Simulation summary

In2Ga2AlSb5 (C2), substitutional lead impurity at the gallium site (site 2 of 2), 1 of 6 replaced | r2SCAN | length of lattice vector a: 6.367 Å | b lattice parameter: 31.87 Å | c-axis length: 4.506 Å | avg. dopant–NN distance (4 neighbors): 2.962 Å | atomic volume change ΔΩ/Ω0: 2.737 %
CaF2-type NiSi2 | PBE | electronic density of states near the Fermi level (within about 0.4 eV): 0.270 states/eV per atom
2H-WS2 (P63/mmc), Cl substituting for S, under +2% of biaxial strain in the (0001) plane, 1 in 16 | vdW-DF-C09 | energy of substitution: 1.5 eV
CdCl2 (R-3m), sheet, 1 layer | LDA (remark: doubtful: it includes the strain energy of another functional's geometry) | heat of formation: -1.2 eV per atom
BiSb7S6Se6, 2D slab | rVV10 (remark: doubtful) | electron affinity χ: 4.7 eV
VCoAg (100) surface (Imm2), thickness t = 4.4 Å | PW91 (remark: doubtful) | electronic density of states near the Fermi level (within about 0.2 eV): 1.263 states/eV per atom
Sr2BN2Br (R-3m), neutral vacancy on the nitrogen sublattice, 24-atom simulation cell, with respect to the elemental phases | PBEsol | formation enthalpy: 4.1 eV
Ni3CuAl4 (Cmmm) | LDA | electronic density of states near the Fermi level (within about 0.4 eV): 0.312 states/eV per atom
TaMo2 (Fmmm), (100) surface, 7.9 Å film | EAM (force field) | surface energy: 2.5 J/m2
Hf5TiC6 (C2/m) | PBEsol | length of lattice vector a: 10.70 Å | b lattice parameter: 3.229 Å | c-axis length: 9.126 Å | mass per unit volume: 11.79 g cm⁻³ | avg. NN distance rNN: 2.258 Å | β angle of the conventional unit cell: 115.3 deg
NiAl (R-3m) | revPBE | electronic density of states near the Fermi level (within about 0.4 eV): 0.446 states/eV per atom
Bi2O2Se (101) surface (I4/mmm), thickness t = 11.1 Å | revPBE+D3(BJ) | ionization potential: 4.2 eV; vs measured: Bi2O2Se (I4/mmm): ionisation energy = 5.1 eV (n-type, valence band level)
α-PbO (P4/nmm), sheet, 2 layers | LDA | ionization potential: 4.6 eV
InAlPAs (11-20) surface (R3m), thickness t = 4.1 Å | HSE06@PBE | theoretical minimum direct band gap: 2.721 eV
Hf2ZrS3Se3, neutral zirconium-on-hafnium antisite (next to 2 S and 4 Se) in a sheet, 27 atoms/cell | PBE | theoretical largest spacing between adjacent energy levels near the Fermi level: 0.718 eV | theoretical highest occupied to lowest unoccupied eigenvalue gap: 0.718 eV
wurtzite InN (10-10) surface, thickness t = 12.2 Å | r2SCAN+D3(BJ) | ionization potential: 5.2 eV
AgCu2Al3O6 (C2/m) | PBEsol | shortest interatomic distance d_min: 1.863 Å
Ag2Ta2S3Te3 (Amm2), substitutional cadmium impurity at the silver site, 1 of 6 replaced | r2SCAN (remark: doubtful: it includes the strain energy of another functional's geometry) | energy of substitution: -0.2 eV
willemite-II Si3N4, neutral nitrogen interstitial, 28 atoms/cell | HSE06@PBE | theoretical largest spacing between adjacent energy levels near the Fermi level: 2.141 eV | theoretical highest occupied to lowest unoccupied eigenvalue gap: 1.479 eV | total spin magnetic moment of the cell: 1 μ_B | maximum site-projected spin moment: 0.182 μ_B; vs measured: undoped Si3N4 (amorphous): band gap = 5.0 eV (stoichiometric)
beta-MgCl2, 2D slab, number of layers: 2 | PBE0@PBE | electron affinity χ: 1.5 eV
In4GaP2As3 (Imm2) | PBE+D3(BJ) | heat of formation: -0.2 eV per atom
Sc2O3 (Pbcn) | r2SCAN | effective mass of electrons: 1.42 m_e
Sb2Se3, 2D slab | PET-OMAD-S (machine-learned potential) | heat of formation: -0.2 eV per atom
Y2Re2AlSb (010) surface (Amm2), thickness t = 8.4 Å | r2SCAN | WF: 4.1 eV